Calculations on Sm3Cu4Sn4 [Immm] with r2SCAN yield a K0 of 87 GPa.
Calculations on Sc4In2O9 [P-3c1] with HSE06 yield a magnetic moment per atom of 0.00 μ_B/atom.
With HSE06, we obtain for CuCd2GaTe4 [I-4] (carriers: electrons) a minimum direct CB1–CB2 splitting near the CBM (HSE06, up to 5 eV) of 1.39 eV.
Calculations on Mn4Co11Ge5 [R-3m] with r2SCAN yield a maximum on-site magnetic moment of 3.29 μB, a spontaneous magnetization of 1.31 T, a magnitude of the spin polarization at the Fermi level of 27 % and a FM stabilisation energy against the most favourable competing order of 27 meV per magnetic atom.
With r2SCAN, we obtain for the (11-2) surface of Zr2Cu [C2/m] a WF of 4.00 eV.
With r2SCAN, we obtain for a neutral S vacancy in Sc2SeS2 [Fddd] (S-rich) a formation enthalpy of 3.96 eV.
With r2SCAN, we obtain for SrCuF4 [I4/mcm] a maximum on-site magnetic moment of 0.76 μB, a spontaneous magnetization of 0.00 T and a FM stabilisation energy against the most favourable competing order of -1 meV per magnetic atom.
With r2SCAN, we obtain for a (011)-oriented surface of CaSnO3 (calcium stannate) [Cmcm] a surface energy of 1.28 J/m2.